Simulation summary

At the r²SCAN level, a Si vacancy (V_Si) near the interface of a coherent Si₀.₅Ge₀.₅ film on Si(001) (depth in Si₀.₅Ge₀.₅ = 2.1 Å relative to interface 1, first-shell neighbours 2×Ge, 2×Si) (remark: one site in one model; a nearby site is lower; a lower state of another sort isn't counted; the same calculation in HSE06 missed its lab check) shows an ε(0/-1) − E_VBM, Si₀.₅Ge₀.₅ of 0.11 eV.

At the TASK level, interstitial H near the interface of SiO₂ on Si₀.₅Ge₀.₅(001) strained to Si (1.8 Å from interface 1 in a-SiO₂, bonded to 1 Si for q = +1 and to 1 Si for q = -1) (remark: one site in one model; one charge is only metastable; the same calculation in HSE06 missed its lab check) shows an ε(+1/0) − E_VBM, Si₀.₅Ge₀.₅ of -0.59 eV.

At the TASK level, near-interfacial V_O in Si₀.₅Ge₀.₅(001)/SiO₂/HfO₂ (Si₀.₅Ge₀.₅ pseudomorphic to Si) (0.1 Å into the amorphous SiO2 from interface 1, the upper (001) face of Si0.5Ge0.5 against SiO2, at a site bonded to 2 Si) (remark: one site in one model; one charge is only metastable; the same calculation in HSE06 missed its lab check) shows an ε(0/-1) − E_VBM, Si₀.₅Ge₀.₅ of 3.15 eV.